Calculated properties

A sheet of GeBiSbTe4 (+2.4% biaxial strain in its plane) was studied in DFT-HSE06, where its mean nearest-neighbour (NN) spacing equals 2.945 Å, its vertical height h between the lowest and highest atoms equals 10.98 Å, its shortest center-to-vertex distance in the Bi coordination polyhedron equals 3.104 Å and its largest Bi–ligand distance in the first coordination shell equals 3.192 Å.
B2 AgSc ((001)-plane biaxial strain: +1%, cell clamped out of plane) was studied in DFT-PBEsol, where its mean nearest-neighbour (NN) spacing equals 2.949 Å, its shortest center-to-vertex distance in the Ag coordination polyhedron equals 2.949 Å and its largest Ag–ligand distance in the first coordination shell equals 2.949 Å.
Within DFT-HSE06, cubic perovskite rubidium calcium hydride ((001)-plane biaxial strain: +2.4%, cell clamped out of plane) is found to have a mean nearest-neighbour (NN) spacing of 2.482 Å, a shortest center-to-vertex distance in the Rb coordination polyhedron of 3.242 Å and a largest Rb–ligand distance in the first coordination shell of 3.280 Å.
C2Ge3Hg [P3m1, No. 156] (in the PbGe3C2 lattice) was studied in DFT-r2SCAN, where its mean nearest-neighbour (NN) spacing equals 2.023 Å and its average nearest-neighbor distance at the 3-coordinate Hg site equals 2.295 Å.
Within DFT-r2SCAN, BaCuGaS3 [Cmcm, No. 63] (in the BaScCuS3 lattice) is found to have a mean nearest-neighbour (NN) spacing of 2.489 Å and an average nearest-neighbor distance at the 6-coordinate Ga site of 2.574 Å.
Within DFT-HSE06, Br6In2RbY [R3, No. 146] (in the RbYIn2Cl6 lattice) is found to have a mean nearest-neighbour (NN) spacing of 2.890 Å and an average distance from the Br site to its first coordination shell of 2.768 Å.
Within r²SCAN+rVV10, HfMo3Se2Te6 [P3m1] (+2.4% uniaxial strain along [0001], other dimensions held) is found to have a mean nearest-neighbour (NN) spacing of 2.701 Å, a shortest center-to-vertex distance in the Te coordination polyhedron of 2.729 Å and a largest Te–ligand distance in the first coordination shell of 2.875 Å.
Within DFT-PBEsol, MgMo5Se8 [F-43m, No. 216] (in the MgCr5Se8 lattice) is found to have a mean nearest-neighbour (NN) spacing of 2.427 Å and an average distance from the Mo site to its first coordination shell of 2.540 Å.
Au3ErLi2 [P4/mmm, No. 123] (in the LaLi2Au3 lattice) was studied in DFT-PBEsol, where its mean nearest-neighbour (NN) spacing equals 2.824 Å and its average nearest-neighbor distance at the 14-coordinate Er site equals 3.208 Å.
Within DFT-r2SCAN, AlNi4Sc2Si3 [P-4m2, No. 115] (+3.38% shear, axes [110] and [001]) is found to have a mean nearest-neighbour (NN) spacing of 2.368 Å, a shortest center-to-vertex distance in the Si coordination polyhedron of 2.200 Å and a largest Si–ligand distance in the first coordination shell of 2.340 Å.
Within DFT-r2SCAN, Sr2AlGaSn2H2 [P3m1] (on the lattice of Ba2AlGaSn2H2) is found to have a mean nearest-neighbour (NN) spacing of 2.223 Å and an average nearest-neighbor distance at the 3-coordinate Sr site of 2.688 Å.
Cd2PbS3 [C2/c, No. 15] (in the PbCd2Se3 lattice) was studied in DFT-r2SCAN, where its mean nearest-neighbour (NN) spacing equals 2.796 Å and its average nearest-neighbor distance at the 6-coordinate S site equals 2.932 Å.
Within DFT-r2SCAN, FeHf3Ir2 [P4/mmm, No. 123] ((001)-plane biaxial strain: +2.4%, cell clamped out of plane) is found to have a mean nearest-neighbour (NN) spacing of 2.817 Å, a shortest center-to-vertex distance in the Hf coordination polyhedron of 2.803 Å and a largest Hf–ligand distance in the first coordination shell of 3.306 Å.
CoLiNi2 [P4/mmm, No. 123] (in the CoNi2Zn lattice) was studied in DFT-PBEsol, where its mean nearest-neighbour (NN) spacing equals 2.430 Å and its average nearest-neighbor distance at the 12-coordinate Li site equals 2.548 Å.
ClSeY [Pmmn, No. 59] (in the YSCl lattice) was studied in HSE06+D3, where its mean nearest-neighbour (NN) spacing equals 2.667 Å and its average nearest-neighbor distance at the 4-coordinate Se site equals 2.790 Å.
ClCs2CuI5Mn [Fmm2, No. 42] (120° spin-spiral state) was studied in DFT-PBEsol, where its mean nearest-neighbour (NN) spacing equals 2.774 Å.